Simulation summary

We ran r2SCAN on orthorhombic Cu3GaGe in Pmmn and found that its bare Drude plasma energy is 6.74 eV, its lowest of the three principal unscreened plasma energies is 5.93 eV, its lowest plasmon excitation energy is 15.19 eV, its quasi-static Q_LSPR (−ε_1/ε_2) at 633 nm is 0.83, its solar absorptivity of the opaque material is 26 % and its light transmittance τ_v of a 10 nm layer is 19 %.

When triclinic Li6Ru2O7 in P-1 is calculated with r2SCAN, the paramagnetic Curie–Weiss temperature is 559 K.

When trigonal ScZrN in P3m1 is calculated with r2SCAN, the volume magnetization μ_0M is 0.060 T and the spin polarization at the Fermi level is 73 %.

We ran r2SCAN on minium (Pb3O4) and found that its electron DOS effective mass is 0.40 m_0, its N_c at 300 K is 6.4e+18 cm^-3, its energy separation to the next conduction band is 0.96 eV, its hole effective mass is 1.7 m_0, its valence band DOS mass is 3.2 m_0 and its N_V (300 K) is 1.4e+20 cm^-3.

When monoclinic RbAg2BrCl2 in P2_1/m is calculated with r2SCAN+rVV10, the energy offset between the first and second valence bands is 0.00 eV.

When Sn4O(PO4)2 in P21/c is calculated with r2SCAN, the 2p orbital population per O atom (occupied states) is 5.0 and the band center ε_2p − E_VBM of occupied O states is -4.05 eV.

When MgMn4O8 in P-1 is calculated with r2SCAN+U, the volume is 11.1 Å³/atom.

We ran r2SCAN on MgRuPtGa in Pmmm and found that its 4d orbital population per Ru atom (occupied states) is 7.7, its centroid of the occupied Ru 4d PDOS (E_F = 0) is -1.63 eV, its 5d orbital population per Pt atom (occupied states) is 9.2, its centroid of the occupied Pt 5d PDOS (E_F = 0) is -3.28 eV, its 4s orbital population per Ga atom (occupied states) is 1.2 and its centroid of the occupied Ga 4s PDOS (E_F = 0) is -7.15 eV.

When orthorhombic Ca2LaGeS4Cl3 in Cmc2_1 is calculated with r2SCAN + SOC, the VB spin splitting is 5 meV and the spin splitting of the conduction band is 0.00 meV.

We ran r2SCAN shifted to the HSE06 gap on trigonal Li2CeN2 in P-3m1 and found that its refractive index for 589 nm light polarised normal to the c axis is 2.94 and its refractive index along the c axis at 589 nm is 2.56.

We ran r2SCAN+rVV10 on monoclinic I2Cl in C2 and found that its hole eff. mass (15° from c) is 0.96 m_0, its hole eff. mass (b direction) is 3.2 m_0 and its hole mass 15° off the bc-plane normal is 4.9 m_0.

When Mo3Rh2Pt2 in P-1 is calculated with r2SCAN, the ρλ product along the least favorable axis is 14.6 ×10⁻¹⁶ Ω m².

When Ba3Ca3As2P4 in P-62m is calculated with r2SCAN+rVV10, the volume is 29.2 Å³/atom.

We ran r2SCAN on orthorhombic Co2Pd4As3 in Amm2 and found that its electric field gradient V_zz at Co is 1.59 ×10²¹ V/m², its cobalt electric field gradient (EFG) asymmetry parameter is 0.45, its size of the Co NMR quadrupolar coupling C_Q is 16.2 MHz and its highest Co NQR frequency is 3.40 MHz.

When Na2Ga2GeO6 in C2/m is calculated with r2SCAN, the energy offset between the first and second valence bands is 0.17 eV.

When triclinic C8H6CrO4 in P-1 is calculated with r2SCAN+rVV10, the mean Bader basin volume V_Bader of Cr is 8.2 Å3, the mean Bader basin volume V_Bader of H is 6.1 Å3, the mean Bader basin volume V_Bader of C is 10.3 Å3 and the mean Bader basin volume V_Bader of O is 19.5 Å3.